Computed values

We ran r2SCAN+rVV10 on the band of the bend of OH bonded to Si (mixed with the motion of the slab's own bonds; Si-O stretch of OH bonded to Si; 4 modes per cell) at the reacting site before the step O-H* + HfCp(NMe2)3 → O-Hf(C5H5)(NMe2)2* + HNMe2 on α-cristobalite SiO₂(101) surface with 4.9 single silanol groups per nm² (1.6 nm² cell) (remark: such values missed their lab check in r2SCAN+rVV10) and found that its harmonic wavenumber of the band's lowest mode is 952 cm-1, its harmonic wavenumber of the band's highest mode is 984 cm-1, its harmonic wavenumber (as seen by a field normal to the surface) is 958 cm-1 and its harmonic wavenumber (as seen by a field parallel to the surface) is 972 cm-1.